Calculated properties

Si(100) 2×1 with both atoms of every dimer bearing one H, and Br in place of 3.4 H per nm², 1.18 nm² cell; r²SCAN+rVV10 (remark: from a provisional projection); average Br–Si ICOHP of added Br bonded to 1 Si -6.23 eV; ICOBI bond index of the Br–Si bonds, averaged over added Br with Si coordination number 1 0.91
otherwise bare NiSi(010) slab (Pnma, with b the smallest lattice parameter) carrying 10.6 Br adatoms per nm², 1.13 nm² cell; r²SCAN+rVV10 (remark: a rebuilt layer, which a real surface needn't reach; from a provisional projection; the starting surface has a lower form); average Br–Si ICOHP of added Br bonded to 1 Si -6.14 eV; ICOBI bond index of the Br–Si bonds, averaged over added Br with Si coordination number 1 0.87
initially bare α-quartz SiO2(0001), closed by siloxane bridges, after adsorbing 7.0 HBr per nm², 1.44 nm² cell; r²SCAN+rVV10 (remark: a rebuilt layer, which a real surface needn't reach; from a provisional projection); average Br–Si ICOHP of added Br bonded to 1 Si -6.99 eV; ICOBI bond index of the Br–Si bonds, averaged over added Br with Si coordination number 1 0.89